First-principles data

Q: What does r2SCAN+D3(BJ) give for a neutral vacant In site (Va_In) (site 6 of 6) in In2NAs (P1, #1) (24-atom supercell) (remark: doubtful: the moment doesn't fit the electron count, so bands are partly filled on this k-mesh)?
A: The total spin moment ms of the cell is 2.333 Bohr magnetons and the maximum local spin moment is 0.637 Bohr magnetons.

Task: estimate the DSH result for Ti replacing Al (Ti_Al) in ordered AlP0.75As0.25 (I-42m, #121) (1 in every 16 substituted).
Answer: total spin moment ms of the cell 1 Bohr magnetons and maximum local spin moment 0.867 Bohr magnetons

Q: What does EV93 give for Br replacing Se (Br_Se) in a sheet of Zr2VSe6 (1 in every 24 substituted) (remark: doubtful)?
A: The total spin moment ms of the cell is 5.34 Bohr magnetons.

Task: estimate the PBEsol result for Y7RuO12 (P1, #1) (two solute atoms near each other).
Answer: total spin moment ms of the cell 2 Bohr magnetons and maximum local spin moment 0.707 Bohr magnetons

Q: What does PBEsol give for Ge replacing Sb (Ge_Sb) in KMgSbCl6 (P312, #149) (doped with 16.7% germanium)?
A: The total spin moment ms of the cell is 1 Bohr magnetons and the maximum local spin moment is 0.273 Bohr magnetons.

Q: What does TASK give for Ce replacing La (Ce_La) (4-fold site) in La3NbO7 (Cmcm, #63) (1 in every 12 substituted) (remark: doubtful: the moment doesn't fit the electron count, so bands are partly filled on this k-mesh)?
A: The total spin moment ms of the cell is 0.773 Bohr magnetons and the maximum local spin moment is 0.876 Bohr magnetons.

Task: estimate the HISS result for Ti replacing Zr (Ti_Zr) in Zr2MoB6 (P6/mmm, #191) (1 in every 12 substituted) (remark: doubtful: the cells may be in different spin or electronic states, so their differences needn't come from the stated change).
Answer: total spin moment ms of the cell 4.872 Bohr magnetons

Q: What does PBEsol give for P replacing O (P_O) (site 4 of 4) in post-titanite CaGe2O5 (1 in every 20 substituted)?
A: The total spin moment ms of the cell is 1 Bohr magnetons and the maximum local spin moment is 0.398 Bohr magnetons.